Calculations on a free-standing (111) film of 5 cation layers cut from monoclinic (P21/c) ZrO2 (with 4 × (O added as a peroxide) on each face per 49 Å² cell) with r2SCAN+rVV10 (remark: not checked against measurements) yield a distance between cation planes 1 and 2, counting inward from the surface (average of top and bottom faces) of 2.863 Å and a distance between cation planes 2 and 3, counting inward from the surface (average of top and bottom faces) of 2.854 Å.